Task: estimate the r2SCAN result for Hf8Co4Sn3Sb [Cm].
Answer: electronic DOS in a window of about ±0.4 eV centered on the Fermi energy 0.668 states/eV per atom and Hf2CoSn–Hf2CoSb mixing energy (P21/m endmembers as reference) 0.576 meV/atom

Task: estimate the PBEsol result for a bismuth atom occupying a titanium lattice site in Ti6N2O [P-31m, #162] (16.7% Bi).
Answer: electronic DOS in a window of about ±0.4 eV centered on the Fermi energy 0.529 states/eV per atom

Task: estimate the PBEsol result for a neutral He interstitial in EuCd11 [I41/amd] (24-atom cell, Cd-rich).
Answer: formation energy E_f 1.19 eV

Task: estimate the PBEsol result for the (10-10) surface plane of Al3Ga2RuSc3 [P-62m, #189] (22.9 Å film).
Answer: electronic DOS in a window of about ±0.2 eV centered on the Fermi energy 0.644 states/eV per atom

Q: What does LDA give for a (010)-oriented slab of Al5Fe6Mn (about 12 Å thick ({110} on the underlying cubic axes), with Ga for the outermost Al)?
A: The net spin moment is 0.56 μB per atom.

Q: What does r2SCAN+SOC give for the (110) surface of Ru2Ir3Zn [P4/mmm] (7.6 Å film)?
A: The vacuum work function is 5.15 eV.

Q: What does HSE06 give for a neutral vacant silicon site (site 1 of 3) in Si7C [I-42m, #121] (32-atom cell, Si-rich) (remark: doubtful: it includes the strain energy of another functional's geometry)?
A: The formation energy E_f is 3.88 eV.

Q: What does HSE06 give for a neutral vacant rubidium site in AgRbF2 [R-3m, #166] (28-atom cell)?
A: The calculated max. energy gap near E_F is 3.412 eV, the calculated HOMO-LUMO gap is 0.314 eV, the total spin magnetic moment of the cell is 1 μ_B and the maximum local spin moment is 0.121 μ_B.

Q: What does PBEsol+D3(BJ) give for a neutral Se vacancy (site 2 of 2) in Cu2HgSnSe3Te [Cm] (32-atom cell)?
A: The electronic DOS in a window of about ±0.4 eV centered on the Fermi energy is 0.175 states/eV per atom.

Q: What does r2SCAN+rVV10 give for a neutral vacant nitrogen site in Ti6CN2O3 [P-1, #2] (36-atom cell)?
A: The electronic DOS in a window of about ±0.4 eV centered on the Fermi energy is 0.468 states/eV per atom.

Task: estimate the vdW-DF2 result for a scandium atom occupying a zirconium lattice site (13-fold site) in Zr3Co2Si4 [C2/m, #12] (1 in 9).
Answer: energy of substitution -0.14 eV

Task: estimate the HSE06 result for a neutral chromium-on-gallium antisite in GaCr3V4 [P4/mmm, #123] (32-atom cell).
Answer: electronic DOS in a window of about ±0.4 eV centered on the Fermi energy 0.694 states/eV per atom